[HSE06 on r2SCAN geometries] InGaZnO4 with an amorphous structure, O atom (bonded to 2 In, 1 Ga and 1 Zn; 2.92 Å from the defect) at an O vacancy holding one H (charge +1; as H on metal; the missing O was bonded to 3 In and 1 Ga; nearest metals Ga at 1.9 Å, In at 2.2 Å, In at 2.4 Å, In at 2.6 Å and Ga at 3.6 Å) (remark: such values missed their lab check; a learned potential made the glass; the sign means little, as η is near 1): ¹⁷O quadrupole coupling constant (C_Q) = 1.17 MHz